{"compound": "α-cristobalite SiO2(101) with a single-silanol density of 4.9 nm⁻²", "system": "reaction Si-O-H* + SiH(NMe2)3 → Si-O-SiH(NMe2)2* + HNMe2 (next cycle's ligand exchange; following O-H* + SiCl4 → O-SiCl3* + HCl and then O-SiCl3* + H2O → O-SiCl2(OH)* + HCl and then O-SiCl2(OH)* + H2O → O-SiCl(OH)2* + HCl and then O-SiCl(OH)2* + H2O → O-Si(OH)3* + HCl; the grafted Si is bonded to one O of the surface), cell area 1.63 nm²", "method": "transition-state theory on r2SCAN+rVV10", "remark": "this method missed its lab check on barriers", "log10 k for the surface reaction of the adsorbed reactant (k in s⁻¹, 100 °C)": 2.8, "log10 k for the surface reaction of the adsorbed reactant (k in s⁻¹, 200 °C)": 5.0, "log10 k for the surface reaction of the adsorbed reactant (k in s⁻¹, 300 °C)": 6.3, "log10 k for the surface reaction of the adsorbed reactant (k in s⁻¹, 400 °C)": 7.3}
{"compound": "amorphous phase of In-Ga-Zn-O with 10:1:1 cation stoichiometry", "system": "In atom (with a share of the trapped electrons; neighbours O at 2.12, 2.12 and 2.14 Å; nearest metal Ga at 2.69 Å; 2.64 Å from the defect) at interstitial H (charge -1; as a hydroxyl; nearest metals In at 2.6 Å, In at 2.6 Å, In at 2.8 Å, In at 2.9 Å and Zn at 2.9 Å)", "method": "r2SCAN ΔSCF", "remark": "not checked against measurements; a learned potential made the glass; metals trap two of the electrons, and in HSE06 such forms are almost never as stable as charge +1; includes a lasting rearrangement of the glass; without the cell's charged background, about 0.2 eV higher per unit of positive charge", "In 3d core-level binding energy shift relative to the In average in the defect-free film [eV]": -0.25}
{"compound": "sapphire (Al2O3)", "system": "La_Al–Zr_Al center, minimum-energy configuration at every charge state", "method": "HSE06", "remark": "the supercell may bias an open shell's anisotropy; not checked against measurements", "change in charged-state formation energy at E_F = VBM, q = -1, hydrostatic ΔV/V = -1.5% [meV]": 826, "change in charged-state formation energy at E_F = VBM, q = -1, hydrostatic ΔV/V = +1.5% [meV]": -807, "strain-induced shift in formation energy under -2% in-plane biaxial strain on (001), q = -1, E_F = E_VBM [meV]": 1898, "strain-induced shift in formation energy under +2% in-plane biaxial strain on (001), q = -1, E_F = E_VBM [meV]": -2032, "ΔE_form (-1% strain, uniaxial stress ∥ [100], q = -1, E_F at VBM, most stable orientation) [meV]": 302, "ΔE_form (+1% strain, uniaxial stress ∥ [100], q = -1, E_F at VBM, most stable orientation) [meV]": -415}
{"compound": "N2OSi2", "space_group": "Cmc2_1, #36", "system": "Al_Si–B_Si center, charge -1, spin 1/2, about C1 symmetry, nucleus: Si with 1 O at 1.62 Å and 3 N at 1.70 to 1.77 Å, 1.77 Å from the atom with the most spin", "method": "DD-PBE0 on HSE06 geometries", "site spin magnetisation (Voronoi-cell integration) [electrons]": 0.004}